Simulation summary

amorphous multicomponent oxide with In, Ga and Zn cations in a mole ratio of 2:3:1, O atom (of a hydroxyl; neighbours Zn at 2.02 Å (which has 4 O), In at 2.19 Å (6 O), In at 2.25 Å (6 O); H at 1.017 Å; 1.02 Å from the defect) at interstitial H (charge +1; as a hydroxyl; nearest metals Ga at 2.5 Å, In at 2.6 Å, Zn at 2.7 Å, In at 2.8 Å and Ga at 2.8 Å) by r²SCAN with a full core hole (remark: such values missed their lab check; a learned potential made the glass) -> O K-edge XAS onset shift vs. the same atom in the defect-free structure 1.66 eV, O K-edge absorption centroid shift relative to the same atom without the defect 1.38 eV
amorphous multicomponent oxide with In, Ga and Zn cations in a mole ratio of 10:1:1, O atom (of a hydroxyl; neighbours In at 2.25 Å (which has 6 O), In at 2.27 Å (6 O), In at 2.28 Å (6 O); H at 0.983 Å; 0.98 Å from the defect) at interstitial H (charge +1; as a hydroxyl; nearest metals In at 2.8 Å, In at 2.9 Å, In at 2.9 Å, In at 3.0 Å and In at 3.0 Å) by r²SCAN with half a core hole (remark: such values missed their lab check; a learned potential made the glass; includes a lasting rearrangement of the glass) -> O K-edge XAS onset shift vs. the same atom in the defect-free structure 1.72 eV, O K-edge absorption centroid shift relative to the same atom without the defect 1.62 eV
amorphous In-Zn oxide (In:Zn = 2:1), O atom (neighbours In at 2.14 Å (which has 5 O), In at 2.17 Å (6 O), In at 2.19 Å (5 O), In at 2.25 Å (5 O); 2.91 Å from the defect) at an O vacancy (charge +2; the missing O was bonded to 2 In and 2 Zn; nearest metals Zn at 2.0 Å, In at 2.2 Å, Zn at 2.3 Å, In at 2.4 Å and In at 3.6 Å) by r²SCAN with a full core hole (remark: such values missed their lab check; a learned potential made the glass; includes a lasting rearrangement of the glass) -> O K-edge XAS onset shift vs. the same atom in the defect-free structure 0.05 eV, O K-edge absorption centroid shift relative to the same atom without the defect -0.11 eV
amorphous multicomponent oxide with In, Ga and Zn cations in a mole ratio of 4:1:1, O atom (neighbours Zn at 1.91 Å (which has 4 O), In at 2.07 Å (5 O), In at 2.15 Å (4 O); 3.46 Å from the defect) at an O vacancy (charge 0; the missing O was bonded to 3 In and 1 Zn; nearest metals In at 1.9 Å, In at 2.2 Å, Zn at 2.5 Å, In at 2.6 Å and Ga at 3.2 Å) by r²SCAN with half a core hole (remark: such values missed their lab check; a learned potential made the glass) -> O K-edge XAS onset shift vs. the same atom in the defect-free structure -0.94 eV, O K-edge absorption centroid shift relative to the same atom without the defect 0.14 eV
amorphous Ga2O3, O atom (neighbours Ga at 1.83 Å (which has 4 O), Ga at 1.87 Å (4 O), Ga at 1.91 Å (5 O); 3.2 Å from the defect) at an O vacancy (charge +2; the missing O was bonded to 3 Ga; nearest metals Ga at 1.8 Å, Ga at 2.1 Å, Ga at 2.4 Å, Ga at 2.8 Å and Ga at 3.3 Å) by r²SCAN with half a core hole (remark: such values missed their lab check; a learned potential made the glass; the structure isn't a minimum in HSE06; includes a lasting rearrangement of the glass) -> O K-edge XAS onset shift vs. the same atom in the defect-free structure 0.92 eV, O K-edge absorption centroid shift relative to the same atom without the defect 0.66 eV
amorphous In-Ga-Zn oxide (In:Ga:Zn = 1:1:2), O atom (neighbours Ga at 1.83 Å (which has 4 O), Ga at 1.85 Å (4 O), Zn at 2.14 Å (4 O); 3.19 Å from the defect) at an O vacancy (charge 0; the missing O was bonded to 1 In and 2 Zn; nearest metals Zn at 1.9 Å, Zn at 2.0 Å, Ga at 2.7 Å, In at 2.7 Å and Zn at 3.5 Å) by LAK with a full core hole on r²SCAN geometries (remark: such values missed their lab check; a learned potential made the glass) -> O K-edge XAS onset shift vs. the same atom in the defect-free structure 0.39 eV, O K-edge absorption centroid shift relative to the same atom without the defect 0.19 eV
amorphous InGaZnO4 (cooled at 3 K/ps), O atom (neighbours Ga at 1.77 Å (which has 3 O), Ga at 1.83 Å (4 O), Zn at 2.08 Å (5 O); 3.12 Å from the defect) at an O vacancy (charge +2; the missing O was bonded to 1 In, 1 Ga and 1 Zn; nearest metals In at 2.1 Å, Ga at 2.4 Å, Zn at 2.7 Å, Ga at 3.6 Å and Ga at 3.7 Å) by r²SCAN with a full core hole (remark: such values missed their lab check; a learned potential made the glass; includes a lasting rearrangement of the glass) -> O K-edge XAS onset shift vs. the same atom in the defect-free structure -1.29 eV, O K-edge absorption centroid shift relative to the same atom without the defect -0.20 eV
amorphous oxide of In and Zn in the atomic ratio 1:2, O atom (of a hydroxyl; neighbours In at 2.12 Å (which has 6 O), In at 2.14 Å (6 O); H at 0.978 Å; 0.98 Å from the defect) at interstitial H (charge +1; as a hydroxyl; nearest metals Zn at 2.3 Å, In at 2.5 Å, In at 2.6 Å, In at 2.8 Å and In at 2.9 Å) by LAK with a full core hole on r²SCAN geometries (remark: such values missed their lab check; a learned potential made the glass) -> O K-edge XAS onset shift vs. the same atom in the defect-free structure 2.01 eV, O K-edge absorption centroid shift relative to the same atom without the defect 1.02 eV
amorphous Ga-Zn oxide (Ga:Zn = 2:1), O atom (neighbours Ga at 1.90 Å (which has 4 O), Ga at 1.90 Å (4 O), Ga at 1.95 Å (4 O); 2.37 Å from the defect) at an O vacancy (charge +2; the missing O was bonded to 2 Ga and 2 Zn; nearest metals Ga at 2.2 Å, Zn at 2.4 Å, Ga at 2.4 Å, Zn at 2.7 Å and Zn at 2.8 Å) by r²SCAN with half a core hole (remark: such values missed their lab check; a learned potential made the glass) -> O K-edge XAS onset shift vs. the same atom in the defect-free structure -0.01 eV, O K-edge absorption centroid shift relative to the same atom without the defect -0.06 eV
amorphous oxide of In and Ga in the atomic ratio 1:1, O atom (of a hydroxyl; neighbours In at 2.18 Å (which has 5 O), In at 2.18 Å (6 O), In at 2.39 Å (6 O); H at 0.976 Å; 0.98 Å from the defect) at interstitial H (charge +1; as a hydroxyl; nearest metals In at 2.5 Å, In at 2.6 Å, In at 2.7 Å, Ga at 2.8 Å and Ga at 2.8 Å) by r²SCAN with a full core hole (remark: such values missed their lab check; a learned potential made the glass; includes a lasting rearrangement of the glass) -> O K-edge XAS onset shift vs. the same atom in the defect-free structure 2.34 eV, O K-edge absorption centroid shift relative to the same atom without the defect 1.02 eV
amorphous multicomponent oxide with In, Ga and Zn cations in a mole ratio of 3:2:1, O atom (of a hydroxyl; neighbours Zn at 2.05 Å (which has 5 O), In at 2.16 Å (6 O), In at 2.63 Å (6 O); H at 0.975 Å; 0.97 Å from the defect) at interstitial H (charge +1; as a hydroxyl; nearest metals Zn at 2.4 Å, Ga at 2.5 Å, In at 2.6 Å, In at 2.9 Å and Ga at 3.0 Å) by LAK with a full core hole on r²SCAN geometries (remark: such values missed their lab check; a learned potential made the glass) -> O K-edge XAS onset shift vs. the same atom in the defect-free structure 1.78 eV, O K-edge absorption centroid shift relative to the same atom without the defect 0.86 eV
amorphous In-Zn oxide (In:Zn = 5:1), O atom (neighbours Zn at 2.06 Å (which has 5 O), In at 2.15 Å (5 O), In at 2.24 Å (6 O), In at 2.40 Å (5 O); 3.84 Å from the defect) at an O vacancy (charge 0; the missing O was bonded to 4 In; nearest metals In at 1.8 Å, In at 2.0 Å, In at 2.8 Å, In at 2.8 Å and In at 3.7 Å) by r²SCAN with half a core hole (remark: such values missed their lab check; a learned potential made the glass; the structure isn't a minimum in HSE06; it may ionize in a larger cell; includes a lasting rearrangement of the glass) -> O K-edge XAS onset shift vs. the same atom in the defect-free structure -0.12 eV, O K-edge absorption centroid shift relative to the same atom without the defect 0.32 eV
amorphous multicomponent oxide with In, Ga and Zn cations in a mole ratio of 1:4:1, O atom (neighbours Ga at 1.91 Å (which has 5 O), Ga at 2.02 Å (4 O), In at 2.32 Å (6 O), In at 2.35 Å (6 O); 1.75 Å from the defect) at an O vacancy (charge +2; the missing O was bonded to 3 Ga; nearest metals Ga at 1.6 Å, Ga at 2.3 Å, Ga at 3.0 Å, Ga at 3.2 Å and Ga at 3.3 Å) by r²SCAN with half a core hole (remark: such values missed their lab check; a learned potential made the glass; includes a lasting rearrangement of the glass) -> O K-edge XAS onset shift vs. the same atom in the defect-free structure -0.35 eV, O K-edge absorption centroid shift relative to the same atom without the defect -0.21 eV
amorphous In-Ga-Zn oxide (In:Ga:Zn = 2:1:3), O atom (of those within 4 Å) whose 1s level changes most at an O vacancy (charge 0) by r²SCAN with a full core hole (remark: such values missed their lab check; a learned potential made the glass; some sites may ionize in a larger cell; some sites include a lasting rearrangement of the glass) -> avg. O K-edge XAS ΔE_onset (3 sites bonded to 2 In + 1 Ga, ref. same atom without defect) -0.24 eV, avg. O K-edge XAS ΔE_onset (4 sites bonded to 2 In + 2 Zn, ref. same atom without defect) -0.56 eV, ΔE_onset(O K-edge), defect minus pristine at the same atom, mean of 5 sites bonded to 1 In, 1 Ga and 2 Zn -0.18 eV, O K-edge absorption centroid shift relative to the same atom without the defect, averaged over 27 sites -0.08 eV, shift in the center of gravity of the O K-edge absorption spectrum relative to the same atom in the defect-free structure, lowest value among 27 sites -0.46 eV, shift in the centre of gravity of the O K-edge absorption with respect to the same atom in the absence of the defect, maximum across 27 sites 0.13 eV
amorphous oxide of In and Ga in the atomic ratio 1:2, O atom (of a hydroxyl; neighbours Ga at 1.87 Å (which has 4 O), In at 2.17 Å (6 O); H at 1.016 Å; 1.02 Å from the defect) at interstitial H (charge +1; as a hydroxyl; nearest metals Ga at 2.3 Å, In at 2.5 Å, Ga at 2.7 Å, Ga at 2.8 Å and In at 3.1 Å) by r²SCAN with a full core hole (remark: such values missed their lab check; a learned potential made the glass) -> O K-edge XAS onset shift vs. the same atom in the defect-free structure 1.71 eV, O K-edge absorption centroid shift relative to the same atom without the defect 1.00 eV
amorphous oxide of In and Zn in the atomic ratio 1:5, O atom (neighbours Zn at 1.94 Å (which has 4 O), Zn at 1.95 Å (4 O), Zn at 1.97 Å (3 O), Zn at 2.01 Å (3 O); 2.65 Å from the defect) at an O vacancy (charge 0; the missing O was bonded to 4 Zn; nearest metals Zn at 1.5 Å, Zn at 1.8 Å, Zn at 2.0 Å, Zn at 2.4 Å and Zn at 3.2 Å) by r²SCAN with a full core hole (remark: such values missed their lab check; a learned potential made the glass) -> O K-edge XAS onset shift vs. the same atom in the defect-free structure -0.17 eV, O K-edge absorption centroid shift relative to the same atom without the defect -0.10 eV
amorphous multicomponent oxide with In, Ga and Zn cations in a mole ratio of 3:1:2, O atom (neighbours In at 2.08 Å (which has 5 O), In at 2.11 Å (4 O), In at 2.15 Å (5 O); 2.4 Å from the defect) at an O vacancy (charge 0; the missing O was bonded to 4 In; nearest metals In at 1.7 Å, In at 2.1 Å, In at 2.2 Å, In at 2.4 Å and Ga at 3.4 Å) by r²SCAN with a full core hole (remark: such values missed their lab check; a learned potential made the glass; includes a lasting rearrangement of the glass) -> O K-edge XAS onset shift vs. the same atom in the defect-free structure -1.41 eV, O K-edge absorption centroid shift relative to the same atom without the defect 0.01 eV
amorphous multicomponent oxide with In, Ga and Zn cations in a mole ratio of 1:3:2, O atom (neighbours Zn at 1.89 Å (which has 3 O), Zn at 1.96 Å (4 O), Zn at 2.00 Å (4 O), Zn at 2.10 Å (4 O); 2.46 Å from the defect) at an O vacancy (charge +2; the missing O was bonded to 1 In, 1 Ga and 2 Zn; nearest metals Ga at 1.9 Å, Zn at 2.3 Å, Zn at 2.3 Å, In at 2.8 Å and Zn at 3.4 Å) by LAK with a full core hole on r²SCAN geometries (remark: such values missed their lab check; a learned potential made the glass) -> O K-edge XAS onset shift vs. the same atom in the defect-free structure -0.11 eV, O K-edge absorption centroid shift relative to the same atom without the defect -0.43 eV